GW (G₀W₀@r2SCAN) run on monoclinic Ba2Li2S5Zr in #12, -0.5% isotropic strain within the (001) plane finished: calculated bandgap = 2.35 eV
revM06 run on rhombohedral Cd4PbS5 in #160 finished: calculated bandgap = 3.45 eV